Ca+W co-substituted HfO2 with the tetragonal P42/nmc structure (cation-site fractions: 6.25% Ca, 6.25% W), σ = 0, single SQS configuration, Hf28Ca2W2O64; HSE06 on r²SCAN+rVV10 geometries (remark: not checked against measurements; the tetragonal cell is distorted, and is tetragonal only on average); ΔE_HOMO relative to the polar Pca2_1 phase, aligned at the anions -0.08 eV; conduction band edge relative to that of the polar Pca21 phase, with levels aligned at the anions 0.26 eV
m-HfO2, Hf-site Lu, charge 0, spin 1/2, about C1 symmetry, nucleus: Lu with 7 O at 2.14 to 2.33 Å, part of the defect, 2.25 Å from the atom with the most spin; HSE06 (remark: a lower, rearranged state exists); spin-up minus spin-down electron count in the atom's Voronoi cell -0.002 electrons; s-projected spin magnetization within the atom's PAW sphere -0.001 electrons; integrated p spin density inside the atomic PAW sphere -0.001 electrons; d-orbital spin population in the atom's PAW sphere -0.006 electrons; f-projected spin magnetization within the atom's PAW sphere 0.004 electrons
clean Co(0001) single-crystal surface, ordered monolayer of the carboxylic acid C7HF5O2 (R-COOH → RCOO* + ½ H2, R = pentafluorophenyl), molecular coverage 3.81 nm⁻², 2 per periodic cell; optB88-vdW on rev-vdW-DF2 geometries (remark: this kind of calculation missed its lab check; such changes were mostly too negative; noisy by about 0.05 eV); overlayer-induced change in work function ΔW 0.20 eV
theta-Al2O3, pair made of O-site F and O-site N, charge -1, spin 1/2, on the O site with 3 Al at a mean 1.83 Å and the O site with 4 Al at a mean 1.93 Å, about C1 symmetry, nucleus: Al with 4 O at 1.78 to 1.85 Å, 2.6 Å from the atom with the most spin; HSE06 (remark: this charge is never the stable one); ²⁷Al C_Q 4.49 MHz; quadrupolar asymmetry parameter η_Q 0.74; spin-up minus spin-down electron count in the atom's Voronoi cell 0.206 electrons; s-projected spin magnetization within the atom's PAW sphere 0.026 electrons; integrated p spin density inside the atomic PAW sphere 0.035 electrons; d-orbital spin population in the atom's PAW sphere 0.017 electrons
bare Rh(111), Br atom (bonded to Ti, and to 2 Rh of the surface; one of 2 alike) of intact adsorbed TiBr4, coverage 1.01 per nm²; r²SCAN ΔSCF on r²SCAN+rVV10 geometries (remark: not checked against measurements; partly dissociated, with a bond stretched by over 18%); Br 3d5/2 BE shift (after adding the work function of the surface without adsorbates, reference: Br attached to Ti in TiBr4 vapor) -1.86 eV; Br 3d5/2 BE shift, initial-state part (adsorbate-free surface WF added, reference: Br bonded to Ti in gas-phase TiBr4) 0.71 eV; Br 3d5/2 BE shift due to final-state effects, referenced to Br bound to Ti in TiBr4 vapor (WF of the adsorbate-free surface added to the BE) -2.57 eV
one fluorine atom introduced into the amorphous Ru70Ta30 structure, in one cell, at the highest saddle of the easiest endless path, with nearby atoms Ru 2.10, Ru 2.19, Ru 2.40, Ta 2.45, Ta 2.46, Ru 2.54 Å away, without zero-point energy; RPBE on rescaled r²SCAN geometries (remark: not checked against measurements; for H in metallic glasses such barriers are mostly above the measured ones; a learned potential made the glass); per-atom activation energy of the permeation coefficient with F2 gas as the reference state 0.50 eV
antipolar orthorhombic ZrO2 (Pbca) with 3.12% of the cations replaced by Al and 1.56% of the anions by Cl, σ = 0, single SQS configuration, Zr31AlO63Cl; r²SCAN+rVV10 (remark: not checked against measurements); calculated band gap (counting any defect levels) 4.1 eV
cubic La2O3 [Ia-3, no. 206], O-site S; HSE06; ZPL (h⁺ capture at q = -1) 4.55 eV; relaxation energy for hole capture in charge state -1 0.86 eV; avg. phonon energy (h⁺ capture at q = -1) 46 meV; S (Huang–Rhys, lower bound) for h⁺ capture at q = -1 18.6; classical barrier for nonradiative hole capture in charge state -1 3.93 eV; PL peak position for radiative hole capture by the -1 charge state 3.68 eV
GaN, pair made of Ga-site B and Ga-site In, charge +1, spin 1/2, about C1 symmetry, nucleus: N with 3 Ga at 1.93 Å, with the most spin; r²SCAN on HSE06 geometries; C_Q(¹⁴N) 4.09 MHz; spin-up minus spin-down electron count in the atom's Voronoi cell 0.769 electrons
SnSiSeTe monolayer of the SnS structure type whose top side carries Si and Te and whose bottom side carries Sn and Se, optimized from a polar starting geometry; LDA (remark: not checked against measurements; another form is lower than the polar one); cation effective charge over the full polar displacement 7.2 e
wurtzite BeO [P63mc, no. 186], pair made of Be-site B and the H interstitial, charge 0, Cs symmetry, local vibrational mode: the 2nd highest of 3, a bend or wag of H across its bond to B; r²SCAN; H→D isotope shift of the defect's harmonic vibrational frequency -507.1 cm-1; harmonic isotopic frequency ratio ω_H/ω_D (D substituted for the H atom of the defect) 1.383
CH2N(ads) → HCN(ads) + H(ads) on Al-terminated D023-ZrAl3(110); harmonic transition-state theory on optB88-vdW//rev-vdW-DF2 (remark: the same calculation in rev-vdW-DF2 missed its lab check on barriers); log10 k_fwd (s⁻¹) at 200 °C 1.2; log10 k_fwd (s⁻¹) at 300 °C 3.2; log10 k_fwd (s⁻¹) at 400 °C 4.7; log10 of the reverse reaction rate per site in s⁻¹ at unit coverages and 300 °C 7.6
Ti2CN [I41/amd, no. 141], vacancy-mediated migration of Ta, ordered compound, not a random alloy, X_Ti–V_Ti pair (X = migrating atom); r²SCAN (remark: not checked against measurements); vacancy–solute binding energy, positive for attraction 0.26 eV
the reaction HCHO* → HCO* + H* on Ir(111) precovered with 2.5 Me-amd per nm², 1.61 nm² cell, Me-amd: N,N'-dimethylacetamidinate; rev-vdW-DF2 (remark: this method missed its lab check on clean surfaces' barriers; the clean surface's value is doubtful; the clean surface's cell may differ in width); TS energy shift, covered minus clean surface, gas-referenced -0.10 eV
unmodified RuAl (110) surface, ordered monolayer of the carboxylic acid C9H18O2 (R-COOH → RCOO* + ½ H2, R = octyl); BEEF-vdW on rev-vdW-DF2 geometries (remark: this kind of calculation missed its lab check; r2SCAN+rVV10's magnetism here may be an artefact); packing density with the lowest energy per molecule among 3.19, 3.99 and 5.32 3.99 molecules/nm²
single Co adatom on Pt(111) with both in-plane lattice constants reduced by 1.5%; transition-state theory on RPBE with r²SCAN+rVV10's prefactor (remark: not checked against measurements); single-path hopping rate in the most favorable direction at 25 °C 2.8e+09 s⁻¹; single-path hopping rate in the most favorable direction at 100 °C 1.1e+10 s⁻¹; single-path hopping rate in the most favorable direction at 250 °C 4.9e+10 s⁻¹
GaP, Ga-site Ti, charge -1, spin 1, about Td symmetry, nucleus: P with 4 Ga at 2.35 to 2.36 Å, 5.97 Å from the atom with the most spin, mean of 12 alike; DD-PBE0 on HSE06 geometries (remark: the isotropic part lacks core polarization); ³¹P isotropic hyperfine interaction a_iso 3.90 MHz; ³¹P dipolar HFC A_dip (A∥ = A_iso + 2A_dip) 0.44 MHz
Ni impurity at the bcc-Mo Σ13(431)[-111] STGB, 1 solute atom per 1.01 nm²; r²SCAN (remark: not checked against measurements); surface segregation energy from a substitutional site in bulk Mo, solute at its most stable site on either fracture surface (negative if bound) -1.25 eV
zircon (ZrSiO4), pair made of O-site N and Si-site P, charge +1, spin 1/2, about Cs symmetry, nucleus: Zr with 7 O at 2.09 to 2.30 Å and 1 N at 2.26 Å, 2.26 Å from the atom with the most spin; DD-PBE0 on HSE06 geometries; quadrupole interaction constant eQV_zz/h for zirconium-91 -18.1 MHz; spin-up minus spin-down electron count in the atom's Voronoi cell -0.006 electrons
low quartz (SiO2), pair made of Si-site Hf and Si-site P, charge 0, spin 1/2, about C1 symmetry, nucleus: Si with 4 O at 1.61 to 1.62 Å, 3.04 Å from the atom with the most spin; HSE06 (remark: this charge is never the stable one; the isotropic part lacks core polarization); Fermi-contact hyperfine coupling a for silicon-29 -34.7 MHz; silicon-29 dipolar hyperfine coupling constant (A∥ − A_iso)/2 -3.19 MHz
bilayer of ZrSSe (S-Zr-Se from the bottom) on GaSe with its upper layer shifted 7/12 of the cell's long diagonal from AbbA AbC stacking, stacking letters from the bottom up, uppercase anions and lowercase cations, common strained lattice, AbbA BcA at a shift of 1/3; r²SCAN+rVV10 (remark: not checked against measurements); total energy with respect to AbbA BcA stacking 18.14 meV per unit cell; distance from the top atomic plane of the lower layer to the bottom atomic plane of the upper layer 3.263 Å; potential step ΔV (upper minus lower vacuum) -89.4 mV
F-43m InSb host with silicon incorporated at 3.12% of the antimony lattice positions (4.5×10²⁰ cm⁻³), ordered neutral dopants, r2SCAN+rVV10 lattice parameters of the pristine host, spin-orbit coupling neglected; HSE06 on r²SCAN geometries (remark: not checked against measurements); rms hole–impurity matrix element times supercell volume at momentum transfer 0.48 Å⁻¹, 0.25 eV from the band edge 31 eV Å³
tetragonal P42/nmc phase of ZrO2 with Ca on 3.12% of the cation sublattice, 1.56% of O sites vacant for charge compensation and a further 3.12% vacant without compensation, σ = 0, single SQS configuration, Zr31CaO61; HSE06 on r²SCAN+rVV10 geometries (remark: the same calculation in r2SCAN+rVV10 missed its lab check); energy above the polar orthorhombic phase (Pca2_1) 13.4 meV per formula unit
Al(CH2CHCH2)(CH3)(ads) → Al(CH3)(ads) + CH2CHCH2(ads) on NiAl(100) with Al termination; harmonic transition-state theory on optB88-vdW//rev-vdW-DF2 (remark: the same calculation in rev-vdW-DF2 missed its lab check on barriers); log10 k_fwd (s⁻¹) at 200 °C 11.4; log10 k_fwd (s⁻¹) at 300 °C 11.6; log10 k_fwd (s⁻¹) at 400 °C 11.7; log10 of the reverse reaction rate per site in s⁻¹ at unit coverages and 300 °C 2.1